Calculated properties

crystal  space group  theory  remark  onset of direct absorption at 1 per μm [eV]  calculated onset above band gap [eV]  onset of direct absorption at 10 per μm [eV]  direct absorption at 589 nm [per μm]  efficiency of an ideal solar cell 0.5 μm thick by direct absorption [%]
RbK2CuF6  P21/c  r2SCAN shifted to the HSE06 gap  -  4.32  0.00  5.20  0.00  0.0
C8H18Cl2Cu2S2  P21/c  r2SCAN+rVV10 shifted to the HSE06 gap  -  4.80  0.07  5.15  0.00  0.0
K2Ni(CO3)2·4H2O  P21/c  r2SCAN+U+rVV10 shifted to the HSE06 gap  -  6.24  0.42  6.31  0.00  0.0
Na3TbAc2S6  C2/m  r2SCAN+rVV10 shifted to the HSE06 gap  4f levels left out  3.85  0.45  3.96  0.00  0.2
Rb3NaMn2Br8  P-3m1  r2SCAN+U+rVV10 shifted to the HSE06 gap  -  4.86  0.14  5.51  0.00  0.0
Tl2CeO2F2  I4/mmm  r2SCAN shifted to the HSE06 gap  -  4.02  0.41  4.21  0.00  0.0
NaAc3Mn2O9  P-3m1  r2SCAN+U shifted to the HSE06 gap  -  4.38  0.42  4.49  0.00  0.0
CsPN2  C2/c  r2SCAN shifted to the HSE06 gap  -  5.23  0.52  6.49  0.00  0.0